| Crystal | Symmetry | Case | Functional | Remark | Result | experiment |
|---|---|---|---|---|---|---|
| CaRhSb2 | P4/nmm | (100) surface, 8.6 Å film | HSE06 hybrid DFT | - | work function Φ 3.94 eV | - |
| epsilon-FeSi | P213 | - | r2SCAN meta-GGA | - | calculated largest eigenvalue gap in the neighborhood of the Fermi level 0.332 eV; calculated gap between the highest occupied and lowest unoccupied levels 0.332 eV | band gap 0.06 eV (B20, approximate value) |
| tetragonal Ga₃Cs₂ | I4/mmm | (101)-oriented surface, 11.6 Å film | HSE06 hybrid DFT | doubtful | work function Φ 1.34 eV | - |
| RbK2NbO4 | I-42m | (100) surface, 11.8 Å film | HSE06 hybrid DFT | doubtful: it includes the strain energy of another functional's geometry | surface formation energy 0.35 J m⁻² | - |
| orthorhombic Al₃TaTi₂ | Cmmm | (010)-oriented surface, 5.9 Å film | HISS | doubtful: it includes the strain energy of another functional's geometry | surface formation energy 1.99 J m⁻² | - |
| trigonal Zn₃Rh₂IrZr₃ | P31m | - | HSE06 hybrid DFT | - | DOS within ~0.4 eV of EF 0.574 states/eV per atom | - |
| TaFe4Zn | F-43m | neutral Zn vacancy, 24-atom cell, from the pure elements | OFR2 | doubtful: it includes the strain energy of another functional's geometry | formation energy 2.72 eV | - |
| NiAs-type SnPt | P6₃/mmc | Ge replacing Sn, 12.5% Ge | HSE06 hybrid DFT | - | DOS within ~0.4 eV of EF 0.319 states/eV per atom | - |
| ScPd7Ga2 | I4/mmm | Li substituting for Pd (4-fold site), 14.3% Li | HSE06 hybrid DFT | - | DOS within ~0.4 eV of EF 0.266 states/eV per atom | - |
| tetragonal GaPdY₂ | P4/mmm | - | PET-OMat-S (machine-learned potential) | - | G_VRH 33.03 GPa; VRH Young's modulus 86.31 GPa; elastic constant C11 117.1 GPa; elastic constant C12 56.76 GPa; elastic constant C13 56.83 GPa; elastic constant C33 97.25 GPa | - |
| CdHg3Zn4S8 | P3m1 | - | r2SCAN0 | - | calculated largest eigenvalue gap in the neighborhood of the Fermi level 2.129 eV; calculated gap between the highest occupied and lowest unoccupied levels 2.129 eV | - |
| HfTiCu | I4mm | (110) surface, 6.4 Å film | r2SCAN+D3(BJ)+SOC | - | calculated band gap 0.00 eV | - |
| Sr4Cr3O10 | I4/mmm | N substituting for O (site 2 of 4), 10% N | HSE06 hybrid DFT | not the ground state | net spin magnetic moment per cell 5 Bohr magnetons; largest on-site spin moment 2.273 Bohr magnetons | - |
| hexagonal Ni₅Co | P-6m2 | - | PET-OMat-S (machine-learned potential) | - | elastic constant C44 61.63 GPa; Hill-averaged Poisson ratio 0.316; polycrystalline longitudinal sound velocity 5.842 km/s; polycrystalline transverse sound velocity 3.028 km/s; Debye temperature from elastic constants 456.4 K | - |
| tetragonal CuPdSc₂ | P4/mmm | - | PET-OMAD-S (machine-learned potential) | - | elastic constant C44 52.42 GPa; Hill-averaged Poisson ratio 0.320; polycrystalline longitudinal sound velocity 4.951 km/s; polycrystalline transverse sound velocity 2.549 km/s; Debye temperature from elastic constants 330.8 K | - |
| rhombohedral Te₂Se | R3m | P replacing Se, 1 in 16 | r2SCAN+D3(BJ) | - | substitutional energy 1.34 eV | - |
| tetragonal ZnPd₆Mo | P4/mmm | neutral Zn-on-Mo antisite defect, 32-atom cell | r2SCAN meta-GGA | - | DOS within ~0.4 eV of EF 0.637 states/eV per atom | - |
| rhombohedral NbK₃SeTe₃ | R3m | - | evGW@r2SCAN | - | calculated largest eigenvalue gap in the neighborhood of the Fermi level 2.795 eV; calculated gap between the highest occupied and lowest unoccupied levels 2.795 eV | - |
| KCr4O8 | I4/m | neutral Cr vacancy, 26-atom cell, from the pure elements | r2SCAN meta-GGA | doubtful | formation energy 7.67 eV | - |
| MgZn3SSe3 | P3m1 | (11-20) surface, 9.9 Å film | HSE06 hybrid DFT | - | calculated band gap 3.25 eV | - |
| monoclinic ZnPb₂O₂Cl₂ | C2/m | - | rev-vdW-DF2 | - | enthalpy of formation -1.41 eV/atom | - |
| tetragonal NiThSi | I4₁md | (110)-oriented surface, 5.7 Å film | r2SCAN meta-GGA | - | mean nearest-neighbour (NN) spacing 2.451 Å; height difference between the highest and lowest nuclei in the film 4.177 Å; shortest interatomic distance 2.238 Å | - |
| orthorhombic CuLa₃ | Pnma | Lu replacing La (15-fold site), 1 in 24 | DFT (PBEsol) | - | DOS within ~0.4 eV of EF 1.296 states/eV per atom | - |
| triclinic Si₆CGe₅ | P1 | neutral vacancy on the Ge sublattice (site 3 of 3), 36-atom cell | r2SCAN meta-GGA | - | average outward relaxation of the first-neighbor shell around the defect -0.582 Å; maximum host-atom displacement Δr_max 2.054 Å | - |